Simulation summary

bare α-Al2O3(0001), surface Al atom (bonded to 3 O, and to N of the adsorbate; 0.4 Å above the adsorbate-free surface's top heavy atom) beside intact adsorbed trisilylamine, coverage 0.73 per nm² by r2SCAN+rVV10 (remark: at best metastable, as a reacted form is lower) → Al-O bond length (min) 1.70 angstrom, d_max(Al–O) 1.85 angstrom, substrate–adsorbate bond distance d(Al–N) 1.89 angstrom